Formula & System & Method & Remark & lg(k/s⁻¹), adsorbed state → TS, at 100 °C & lg(k/s⁻¹), adsorbed state → TS, at 200 °C & lg(k/s⁻¹), adsorbed state → TS, at 300 °C & lg(k/s⁻¹), adsorbed state → TS, at 400 °C \\
\hline
hydroxylated (101) surface of α-cristobalite SiO2, 4.9 OH nm⁻², all single silanols & reaction O-Mn(EtCp)* + H2O + H2O → O-Mn(OH)* + EtCpH + H2O (co-reactant's ligand exchange; following O-H* + Mn(EtCp)2 → O-Mn(EtCp)* + EtCpH; the grafted Mn is bonded to one O and one OH of the surface), 1.63 nm² simulation cell & transition-state theory on r2SCAN+rVV10 & this method missed its lab check on barriers; the products lie above the transition state & 0.1 & 2.6 & 4.3 & 5.4 \\